Formula, Space group, Case, Functional, Remark, Result
dissociation of adsorbed CH3C(CH2)CH3 into CH3C(CH2)CH2* and H* on Al-terminated NiAl(100), -, -, rev-vdW-DF2, not checked against measurements, "reaction energy relative to isolated adsorbed species, without coadsorbate interactions -0.38 eV"
a C vacancy with added 4 H near the interface of SiO2 on the polar faces of 4H-SiC, -, "3.8 Å into the 4H-SiC from interface 1, the Si face, (0001), of 4H-SiC against SiO2", TASK, one site in one model; shallow levels aren't counted, trap charge state in equilibrium with EF at Ev of 4H-SiC 2 e; defect charge state with the Fermi level at the conduction band edge of 4H-SiC 0.00 e
wurtzite gallium mononitride, -, "substitutional Cd impurity at the Ga site adjacent to an interstitial Li atom, lowest-energy configuration for each charge state", r2SCAN meta-GGA, not checked against measurements, "lowest principal elastic dipole moment at charge 0 (positive sign: defect expands the lattice) 14.9 eV; P2 (q = 0), elastic dipole tensor eigenvalue with P1 ≤ P2 ≤ P3 (positive for expansion) 15.7 eV; largest principal value of the elastic dipole tensor in charge state 0 (positive for lattice expansion) 16.3 eV"
wurtzite AlN with Zn on 12.5% of the cation sites and W on 4.17% of the cation sites, -, "stress-free, one quasi-random Al40Zn6W2N48 cell, lowest unconstrained path found for polarization reversal in 48 formula units", r2SCAN+rVV10, not checked against measurements, energy barrier for polarization reversal 85.5 meV per formula unit
"fully oxygen-covered TiN(111), with the O adatoms extending the N sublattice and a third of them carrying H", -, "C atom (in CHF2; bonded to H and 2 F, and to O of the surface) of reacted CF2 (turned into CHF2 (with H from the slab, on O)), adsorbate coverage of 1.08 per nm²", r2SCAN ΔSCF on r2SCAN+rVV10 geometries, not checked against measurements; an idealized termination; other products may be lower, "XPS chemical shift of C 1s vs. C bonded to 2 F in CF2(g) (adsorbate-free surface work function added) -3.20 eV; initial-state C 1s binding energy shift (vs. C bound to 2 F in gaseous CF2, work function of the adsorbate-free surface added) 0.23 eV; final-state (FS) term of the C 1s CLS (ref. C bound to 2 F in CF2 gas, adsorbate-free surface WF added) -3.43 eV"
In-Ga-O in the amorphous phase (In:Ga at. ratio 3:1), -, "O atom (bonded to 2 In and 1 Ga; 3.39 Å from the defect) at interstitial H (charge -1; as H on metal; nearest metals Ga at 1.6 Å, Ga at 2.9 Å, In at 2.9 Å, In at 3.0 Å and Ga at 3.2 Å)", r2SCAN meta-GGA, "not checked against measurements; a learned potential made the glass; usually not the lowest form at this charge; without the cell's charged background, about 0.2 eV higher per unit of positive charge; with the core hole its sign may differ", "initial-state O 1s binding energy relative to the average for oxygen in the defect-free film -0.53 eV; O 1s binding energy shift in the initial-state approximation, relative to the same atom without the defect 0.03 eV"
zinc-blende indium monophosphide, -, "substitutional Be impurity at the In site adjacent to a vacant P site, charge state +2, C_3v symmetry", PBEsol at r2SCAN's lattice, "the defect has a further local mode, which wasn't calculated; further local modes may be missing", mean Be–P distance over 3 neighbors of the defect Be atom in a 64-site cell with one k-point 2.168 Å
amorphous In-Ga-Zn oxide (In:Ga:Zn = 3:1:1), -, "Zn atom (with a share of the trapped electrons; neighbours O at 1.89, 1.98 and 2.27 Å; nearest metal Ga at 2.33 Å; 1.76 Å from the defect) at an O vacancy with one H 3.9 Å away (charge -1; as H on metal; the missing O was bonded to 2 In and 1 Zn; the metals nearest to the vacant site are Ga at 1.1 Å, Zn at 1.8 Å, Zn at 2.0 Å, In at 3.3 Å and Zn at 3.4 Å)", HSE06 on r2SCAN geometries, "such values missed their lab check; a learned potential made the glass; it may ionize in a larger cell; metals trap two of the electrons, and in HSE06 such forms are almost never as stable as charge +1", ⁶⁷Zn quadrupole coupling constant (C_Q) 36.7 MHz; electric field gradient asymmetry parameter 0.81
the gas-phase protolysis Ti(CH3)2Cp2 + HCOOH → Ti(HCOO)(CH3)2Cp + CpH, -, -, ωB97M-V//ωB97X-D3(BJ), this method missed its lab check on transition metals' reaction enthalpies, "reaction enthalpy ΔHr (298 K) -5.9 kJ/mol; ΔG_rxn (100 °C, 1 bar) -14.7 kJ/mol; ΔG_rxn (200 °C, 1 bar) -17.1 kJ/mol; ΔG_rxn (300 °C, 1 bar) -19.5 kJ/mol; ΔG_rxn (400 °C, 1 bar) -21.9 kJ/mol"
In-Zn-O in the amorphous phase (In:Zn at. ratio 1:3), -, "O atom (bonded to 2 In and 1 Zn; 3.44 Å from the defect) at an O vacancy (charge 0; the missing O was bonded to 2 In and 1 Zn; nearest metals Zn at 1.2 Å, In at 1.9 Å, In at 2.1 Å, Zn at 3.2 Å and Zn at 3.4 Å)", LAK on r2SCAN geometries, such values missed their lab check; a learned potential made the glass, C_Q(¹⁷O) 4.24 MHz
non-crystalline In–Ga–Zn oxide with [In]:[Ga]:[Zn] = 1:4:1, -, "O atom (bonded to 2 Ga and 1 Zn; 2.84 Å from the defect) at interstitial H (charge -1; as a hydroxyl; nearest metals Ga at 2.5 Å, Ga at 2.7 Å, In at 2.7 Å, In at 2.7 Å and Zn at 2.8 Å)", HSE06 on r2SCAN geometries, "such values missed their lab check; a learned potential made the glass; metals trap two of the electrons, and in HSE06 such forms are almost never as stable as charge +1; includes a lasting rearrangement of the glass", C_Q(¹⁷O) 6.23 MHz
SiCl3–Cl bond-breaking step SiCl4* → SiCl3* + Cl* on Si-terminated t-MoSi2(112) with 1.8 C6H6 nm⁻² preadsorbed, -, 1.65 nm² surface supercell, harmonic transition-state theory on RPBE//rev-vdW-DF2, "may be too fast, as any rise to the separated fragments isn't counted", "log₁₀ of the reaction probability per gas-surface collision at 300 °C, without blocking by the layer -15.9"
"V_O filled by one H in amorphous In-Ta-O, In:Ta = 5:1", -, "EF = EC, with ½O2 and ½H2 as reference states", r2SCAN meta-GGA, "a learned potential made the glass; not checked against measurements; single trapped electrons weren't searched, and may be lower in hybrids", "std. dev. of formation energy over sites, q = +1 0.49 eV"
sinoite (disilicon dinitride oxide), -, "substitutional Co impurity at the Si site, charge -2, spin 3/2, about C1 symmetry, nucleus: Co with 1 O at 1.87 Å and 3 N at 1.95 to 1.96 Å, part of the defect and with the most spin", r2SCAN on HSE06 geometries, not checked against measurements, e²Qq/h (⁵⁹Co) 45.1 MHz
wolfram (W), "Im-3m, #229", "iron replacing tungsten at the 71-degree mixed (1/2)⟨111⟩ dislocation, slip vector 1/2⟨111⟩ on (110), line sense along ⟨111⟩, one defect per 8.2 Å of dislocation length", DFT (PBEsol), -, "bulk value of the shortest Fe bond length 2.71 Å; net charge on the iron atom from Löwdin population analysis, in the bulk 0.52 e; local magnetic moment of Fe in the bulk host (Hirshfeld partitioning) 2.21 μB"
GaN(0001) with an overlayer of Al2O3, -, N atom (bonded to 1 N at 1.26 Å and 2 Ga at 2.01 to 2.11 Å; 1.6 Å from the defect's centre; 4.6 Å into the GaN from the interface at the Ga face (0001) of GaN) at a Ga vacancy (charge +3; 6.1 Å into the GaN from the interface at the Ga face (0001) of GaN) in a stack, HSE06 ΔSCF, atoms' shifts narrowly missed their lab check; one small model of the interface; the glass has partly ordered; atoms move off their sites, "EB(N 1s, with defect) − EB(N 1s, same atom without defect) 2.84 eV"